Computed values

(Nb, Li)-codoped rock-salt MgO (2 Nb and 6 Li replacing Mg, 16 formula units) (lowest arrangement found, stress-free, space group Fmmm, pseudocubic axes a ≤ b ≤ c, single domain at 0 K and fixed strain) was studied in DFT (PBEsol) (remark: the same calculation in r2SCAN+rVV10 missed its lab check; r2SCAN+rVV10 misses the rise in permittivity seen in real (Be,Mg)O films), where its lowest principal static permittivity equals 14.7, its middle principal static permittivity equals 15.6 and its highest principal static permittivity equals 17.1.

Within r²SCAN+rVV10 with PBEsol's Born charges and ε∞, rutile-structured TiO2 with Ti-site co-substitution of 1 La and 1 Sb per 16-f.u. supercell (lowest-energy ordering found, stress-free lattice, symmetry P1, ideal rutile axes chosen so that a ≤ b, single domain, mechanically clamped response at 0 K) (remark: this method missed its lab check; the rutile cell is partly reconstructed; the rutile cell can't hold a distortion that may lower it; functionals disagree over twofold along one direction; the cell is polar, so this may be a frozen ferroelectric's response; undoped rutile TiO2 comes out much too soft) is found to have a lowest principal static permittivity of 75.1, a middle principal static permittivity of 118 and a highest principal static permittivity of 150.

Zr-doped PbTiO3 perovskite (6 Zr replacing Ti per 8 f.u.) (one special quasirandom structure, stress-free, SG Cc, pseudocubic axes a ≤ b ≤ c, single domain, 0 K, clamped) was studied in DFT (LDA) (remark: the same calculation in r2SCAN+rVV10 missed its lab check; the cell is polar, so this may be a frozen ferroelectric's response), where its lowest principal static permittivity equals 49.8, its middle principal static permittivity equals 97.4 and its highest principal static permittivity equals 103.

Within DFT (LDA), a coherent, periodic (001) multilayer of perovskite-phase SrTiO3 and SrZrO3 (1 then 3 cation planes, unstressed, s.g. Pc, a ≤ b in pseudocubic axes, monodomain, 0 K, at constant strain) (remark: not checked against measurements; the cell is polar, so this may be a frozen ferroelectric's response; omits the quantum motion that keeps real SrTiO3 non-polar) is found to have a lowest principal static permittivity of 33.5, a middle principal static permittivity of 33.8 and a highest principal static permittivity of 51.0.

Within r²SCAN+rVV10 with PBEsol's Born charges and ε∞, SrZrO3 in the perovskite structure with 1 Na and 1 F substituting for Sr and O, respectively, per 8 f.u. (lowest-energy configuration found, zero stress, space group Pm, pseudocubic axes a ≤ b ≤ c, single-domain response at 0 K and constant strain) (remark: this method missed its lab check; the cell is polar, so this may be a frozen ferroelectric's response; its force constants are noisier than usual) is found to have a lowest principal static permittivity of 29.9, a middle principal static permittivity of 34.9 and a highest principal static permittivity of 37.3.

Within r²SCAN+rVV10 with PBEsol's Born charges and ε∞, perovskite SrZrO3 with 2 In substituting for Zr and 1 O vacancy per 8 formula units (lowest-energy configuration found, zero stress, space group Pm, pseudocubic axes a ≤ b ≤ c, single-domain response at 0 K and constant strain) (remark: this method missed its lab check) is found to have a lowest principal static permittivity of 23.9, a middle principal static permittivity of 27.6 and a highest principal static permittivity of 30.7.

Within r²SCAN+rVV10 with PBEsol's Born charges and ε∞, rock-salt-structured BaO with Ba-site Ca substitution (2 in 16 f.u.) (one quasi-random cell, stress-free, space group Fmmm, pseudocubic axes a ≤ b ≤ c, single domain at 0 K and fixed strain) (remark: this method missed its lab check; a very soft mode makes the permittivity uncertain along one axis; functionals disagree on whether it's polar; its symmetry isn't settled) is found to have a lowest principal static permittivity of 426, a middle principal static permittivity of 456 and a lower bound on the highest principal static permittivity of 260.

perovskite BaZrO3 with 1 Ga for Zr and 1 interstitial H in 8 formula units (lowest arrangement found, stress-free, space group P1, pseudocubic axes a ≤ b ≤ c, single domain at 0 K and fixed strain) was studied in DFT (LDA) (remark: the same calculation in r2SCAN+rVV10 missed its lab check; a very soft mode makes the permittivity uncertain along one axis), where its lowest principal static permittivity equals 40.3, its middle principal static permittivity equals 40.6 and its highest principal static permittivity equals 50.1.

Ce-doped BaTiO3 perovskite (1 Ce replacing Ti per 8 f.u.) (SG R3m, relaxed to stress = 0, apc ≤ bpc ≤ cpc, 1 domain, 0 K, const. strain) was studied in r²SCAN+rVV10 with PBEsol's Born charges and ε∞ (remark: this method missed its lab check; the cell is polar, so this may be a frozen ferroelectric's response), where its lowest principal static permittivity equals 22.6, its middle principal static permittivity equals 35.0 and its highest principal static permittivity equals 35.0.

Within DFT (LDA), a coherent, periodic (001) multilayer of perovskite-phase SrTiO3 and SrHfO3 (1 then 3 cation planes, unstressed, s.g. Pc, a ≤ b in pseudocubic axes, monodomain, 0 K, at constant strain) (remark: not checked against measurements; the cell is polar, so this may be a frozen ferroelectric's response; omits the quantum motion that keeps real SrTiO3 non-polar) is found to have a lowest principal static permittivity of 29.7, a middle principal static permittivity of 30.5 and a highest principal static permittivity of 40.9.

SrZrO3 (perovskite) with 2 K_Sr and 1 O-site vacancy per 8 f.u. (lowest-energy configuration found, zero stress, space group Pm, pseudocubic axes a ≤ b ≤ c, single-domain response at 0 K and constant strain) was studied in DFT (PBEsol) (remark: the same calculation in r2SCAN+rVV10 missed its lab check; the cell is polar, so this may be a frozen ferroelectric's response), where its lowest principal static permittivity equals 31.9, its middle principal static permittivity equals 34.7 and its highest principal static permittivity equals 38.9.

perovskite SrZrO3 with 2 Y for Zr and 1 O vacancy in 8 formula units (lowest arrangement found, stress-free, space group Pm, pseudocubic axes a ≤ b ≤ c, single domain at 0 K and fixed strain) was studied in r²SCAN+rVV10 with PBEsol's Born charges and ε∞ (remark: this method missed its lab check; the cell is polar, so this may be a frozen ferroelectric's response), where its lowest principal static permittivity equals 26.9, its middle principal static permittivity equals 29.7 and its highest principal static permittivity equals 38.5.